## second transition state for hydrolysis of the In–P bond in the InP cluster model In(OH)2(H2O)-PH2 in water, 1 further explicit water, in pure water, hydrolysis; at this point: In-P breaks
ωB97M-V/SMD//B3LYP-D4 results
In-P Wiberg bond order (bond to the leaving group): 0.20
intrinsic atomic orbital charge on the leaving P: 0.11 e

## the fourth transition state in the aqueous cleavage of the In-P bond of In(OH)2(H2O)-PH2 (a cluster model of InP) by acetic acid, 3 further explicit waters, etchant at 1 mol/L, a path on which the metal first binds the new group; at this point: In-O breaks
ωB97M-V/SMD//B3LYP-D4 results
In-P Wiberg bond order (bond to the leaving group): 0.49
intrinsic atomic orbital charge on the central In: 1.45 e
intrinsic atomic orbital charge on the leaving P: 0.22 e